[r2SCAN0] triclinic Cs3Ba2W2O8(AsO4) (P-1): E_form = -2.44 eV atom⁻¹